First-principles data

[r2SCAN+rVV10//rev-vdW-DF2] elementary step CH₃NHC* + * → CH₃NC* + H* on Ru(0001) (remark: the same calculation in rev-vdW-DF2 missed its lab check): activation barrier from the adsorbed reactant = 1.20 eV
[optB88-vdW//rev-vdW-DF2] reaction cyclo[CH(Si)CHCHCHCH]* → (Cp)* + Si* on Si-terminated Mo3Si(110) (remark: the same calculation in rev-vdW-DF2 missed its lab check): activation barrier from the adsorbed reactant = 0.32 eV